Calculated properties

| formula | system | theory | result |
|---|---|---|---|
| third transition state in the aqueous cleavage of the Si-H bond of Si(SiH3)2F-H (a cluster model of silicon) by NH2O⁻ | 3 further explicit waters, etchant at 1 mol/L, associative path; at this point: Si-H breaks and H transfer | ωB97M-V/SMD//B3LYP-D4 | Si–H(leaving group) Wiberg bond index 0.32; net atomic charge of the silicon centre from intrinsic atomic orbitals 1.12 e; leaving-hydrogen IAO charge -0.23 e |
| intermediate in the aqueous cleavage of the Si-H bond of Si(SiH3)2(OH)-H (a cluster model of silicon) by HF2⁻ with NH4⁺ | 3 further explicit waters, etchant at 1 mol/L, its parts already together, associative path; at this point: adduct | ωB97M-V/SMD//B3LYP-D4 | Si–H(leaving group) Wiberg bond index 0.91; net atomic charge of the silicon centre from intrinsic atomic orbitals 0.73 e; leaving-hydrogen IAO charge -0.16 e; Wiberg index of the Si–F bond just formed 0.38 |